| formula | symmetry | system | functional | remark | result |
|---|---|---|---|---|---|
| a-In-Zn-O (cation ratio In:Zn = 5:1) | - | In atom (bonded to 5 O; to 6 O without the defect; 3.64 Å from the defect) at an O vacancy holding two H (charge 0; as two H on metals; the missing O was bonded to 3 In; nearest metals In at 1.8 Å, In at 2.2 Å, In at 2.3 Å, In at 3.1 Å and In at 3.3 Å) | r²SCAN | such values missed their lab check, which had only other elements; a learned potential made the glass; includes a lasting rearrangement of the glass | C_Q(¹¹⁵In) 203 MHz; quadrupole asymmetry parameter η 0.12 |
| hydroxyl-covered α-Al2O3(0001) bearing 5.1 bridging and 5.1 terminal OH per nm² | - | surface Al atom (bonded to 4 O, and to O of the adsorbate; 1.6 Å below the adsorbate-free surface's top heavy atom) beside intact adsorbed MeOH, surface coverage 0.73 nm⁻² | r2SCAN ΔSCF on r2SCAN+rVV10 geometries | a bond of the surface opens | Al 2p3/2 core-level shift with respect to the substrate line 0.72 eV; Al 2p3/2 initial-state shift vs. the substrate line 0.35 eV; final-state contribution to the Al 2p3/2 core-level shift relative to the substrate peak 0.37 eV |
| IrSi | Pnma, #62 | Mo impurity, rich limits from the elemental reference phases or the onset of spontaneous vacancy formation, neglecting secondary compound phases | optB86b-vdW on r2SCAN geometries | not checked against measurements | Ir-rich equilibrium activation enthalpy of interstitial diffusion, with its most stable site as the zero of energy 3.34 eV; Si-rich equilibrium activation enthalpy of interstitial diffusion, with its most stable site as the zero of energy 4.37 eV |
| C DB backed by three Si atoms near the 4H-SiC(0001)/Al2O3 interface | - | 0.9 Å into the 4H-SiC from interface 2, the C face, (000-1), of 4H-SiC against Al2O3, total charge 0, reaction: C-H → bare C + H on a nearby anion | HSE | one path at one site in one model; this method missed its lab check | reaction energy, ΔE 3.07 eV |